{"formula": "monolayer WS2 capped with amorphous HfO2", "case": "S atom (bonded to 3 W at 2.37 Å; 3.2 Å from the defect's centre; 1.4 Å into the monolayer WS2 from the other interface) at an S vacancy (charge 0; 1.5 Å into the monolayer WS2 from the interface) in a stack", "xc": "PBEsol ΔSCF on HSE06+D3(BJ) geometries", "remark": "atoms' shifts narrowly missed their lab check; one small model of the interface", "S 2p CLS referenced to the mean line inside the monolayer WS2 without the defect [eV]": -0.13, "initial-state part of the S 2p shift (relative to the mean line inside the monolayer WS2 without the defect) [eV]": -0.14, "final-state (screening) part of the S 2p shift (relative to the mean line inside the monolayer WS2 without the defect) [eV]": 0.01}
{"formula": "zinc-blende ZnS", "sg": "F-43m", "case": "Ag-for-Zn substitution neighboring a S monovacancy (Ag_Zn–V_S), charge +1, atom: S with 3 Zn at 2.28 to 2.31 Å and 1 Ag at 2.42 Å, 2.4 Å from the defect", "xc": "r²SCAN ΔSCF", "remark": "such values missed their lab check, which had only other elements", "S 2p XPS chemical shift relative to the defect-free host [eV]": -0.05, "initial-state component of the sulfur 2p XPS chemical shift, referenced to the defect-free host [eV]": -0.04, "final-state term of the S 2p CLS (referenced to the defect-free bulk) [eV]": -0.01}